DFT results

antimony trichloride difluoride (space group I-4) by r2SCAN+rVV10 -> EFG tensor eigenvalue V_zz for Sb -13.3 ×10²¹ V/m², asymmetry parameter of the electric field gradient at Sb 0.89, magnitude of e²qQ/h at the Sb site 174 MHz, highest pure quadrupole resonance frequency of antimony 46.9 MHz